Calculated properties

HISS run on SrMg2Hg2 (I4/mmm), +0.8% biaxial strain in the (100) plane (remark: doubtful: the k-mesh, or the interpolation on it, may be too coarse) finished: E(ε) − E(0) = 0.827 meV atom⁻¹, average in-plane stress (σ_xx + σ_yy)/2 (tensile > 0) = 0.616 GPa
SevenNet-l3i5 (machine-learned potential) run on ZrMnGe (I4/mmm), +1.5% uniaxial strain along [001] finished: E(ε) − E(0) = 1.283 meV atom⁻¹, stress along the uniaxial loading direction (positive for tension) = 1.648 GPa
vdW-DF-cx run on In2TeSe (Fmmm), -1.5% biaxial strain in the (010) plane finished: E(ε) − E(0) = 2.840 meV atom⁻¹, average in-plane stress (σ_xx + σ_yy)/2 (tensile > 0) = -1.019 GPa
PET-MAD-S 1.6 (machine-learned potential) run on Zr5Ge3 (P63/mcm), -1% biaxial strain in the (0001) plane finished: E(ε) − E(0) = 3.458 meV atom⁻¹, average in-plane stress (σ_xx + σ_yy)/2 (tensile > 0) = -2.833 GPa
WC run on BaTiSe3 (P3m1), +4.5% shear strain between [0001] and [11-20] finished: E(ε) − E(0) = 4.785 meV atom⁻¹, shear stress component = 1.293 GPa
PET-OMat-S (machine-learned potential) run on cubic strontium ferrate(IV), +1% biaxial strain in the (001) plane finished: E(ε) − E(0) = 1.854 meV atom⁻¹, average in-plane stress (σ_xx + σ_yy)/2 (tensile > 0) = 2.461 GPa
r2SCAN run on MoIrCo5Al (Amm2), -0.5% biaxial strain in the (100) plane finished: E(ε) − E(0) = 1.071 meV atom⁻¹, average in-plane stress (σ_xx + σ_yy)/2 (tensile > 0) = -2.638 GPa
MACE-MPA-0 (machine-learned potential) run on FeCoNi2B4 (Pm), +3% uniaxial strain along [100] finished: E(ε) − E(0) = 6.480 meV atom⁻¹, stress along the uniaxial loading direction (positive for tension) = 8.361 GPa
PET-MAD-S 1.6 (machine-learned potential) run on B2NSb, sheet, +1.5% biaxial strain in its plane finished: E(ε) − E(0) = 4.599 meV atom⁻¹, average in-plane stress (tensile positive) = 1.471 N/m
LDA run on CrAl3 (I4/mmm), -1% uniaxial strain along [001] (remark: not the ground state) finished: E(ε) − E(0) = 0.762 meV atom⁻¹, stress along the uniaxial loading direction (positive for tension) = -1.744 GPa
MEAM (force field) run on Pt2Mo-type VNi2, +3.6% biaxial strain in the (001) plane, other dimensions held (remark: doubtful: it relaxed to a cell whose proportions differ from the given one's by over 8%) finished: E(ε) − E(0) = 41.72 meV atom⁻¹, average in-plane stress (σ_xx + σ_yy)/2 (tensile > 0) = 14.00 GPa
PET-OMAD-S (machine-learned potential) run on InScZnO4 (R3m), -2% biaxial strain in the (0001) plane finished: E(ε) − E(0) = 11.05 meV atom⁻¹, average in-plane stress (σ_xx + σ_yy)/2 (tensile > 0) = -7.273 GPa
AM05 run on Ba2ZnF6 (I4/mmm), -3% biaxial strain in the (110) plane finished: E(ε) − E(0) = 8.389 meV atom⁻¹, average in-plane stress (σ_xx + σ_yy)/2 (tensile > 0) = -3.066 GPa
EAM (force field) run on PdPt4Ni3 (I4/mmm), +1% biaxial strain in the (110) plane finished: E(ε) − E(0) = 2.366 meV atom⁻¹, average in-plane stress (σ_xx + σ_yy)/2 (tensile > 0) = 2.859 GPa
PET-OMat-S (machine-learned potential) run on YAP (yttrium monoaluminate), +1% biaxial strain in the (100) plane finished: E(ε) − E(0) = 2.374 meV atom⁻¹, average in-plane stress (σ_xx + σ_yy)/2 (tensile > 0) = 3.578 GPa
PET-OMAD-S (machine-learned potential) run on NbPdSi (Pnma), -2.4% biaxial strain in the (010) plane finished: E(ε) − E(0) = 14.24 meV atom⁻¹, average in-plane stress (σ_xx + σ_yy)/2 (tensile > 0) = -6.644 GPa
r2SCAN run on In2Ga5PSb6 (R3m), +2.4% uniaxial strain along [0001] finished: E(ε) − E(0) = 5.038 meV atom⁻¹, stress along the uniaxial loading direction (positive for tension) = 2.323 GPa
PET-MAD-S 1.6 (machine-learned potential) run on HfTiPd2Ni2Al2 (Pmn21), +2% biaxial strain in the (001) plane finished: E(ε) − E(0) = 2.854 meV atom⁻¹, average in-plane stress (σ_xx + σ_yy)/2 (tensile > 0) = 1.518 GPa
optB88-vdW run on La2Mo2C3 (C2/m), -1.5% biaxial strain in the (100) plane finished: E(ε) − E(0) = 4.158 meV atom⁻¹, average in-plane stress (σ_xx + σ_yy)/2 (tensile > 0) = -2.703 GPa
OFR2 run on GaAl3N2P2 (P3m1), +0.75% biaxial strain in the (11-20) plane finished: E(ε) − E(0) = 1.521 meV atom⁻¹, average in-plane stress (σ_xx + σ_yy)/2 (tensile > 0) = 1.627 GPa
LDA run on C3Si (Pmma), +3% biaxial strain in the (001) plane finished: E(ε) − E(0) = 26.75 meV atom⁻¹, average in-plane stress (σ_xx + σ_yy)/2 (tensile > 0) = 17.17 GPa
SOGGA run on MnFe2MgN (P4/mmm), -1% biaxial strain in the (001) plane finished: E(ε) − E(0) = 2.648 meV atom⁻¹, average in-plane stress (σ_xx + σ_yy)/2 (tensile > 0) = -3.919 GPa
PET-OMAD-S (machine-learned potential) run on Cu4ZnHgSn2Se6Te2 (Cm), +3% uniaxial strain along [010] finished: E(ε) − E(0) = 3.589 meV atom⁻¹, stress along the uniaxial loading direction (positive for tension) = 1.589 GPa
PBEsol run on HgGeSe (Pmn21), +3.6% biaxial strain in the (001) plane (remark: doubtful) finished: E(ε) − E(0) = 11.34 meV atom⁻¹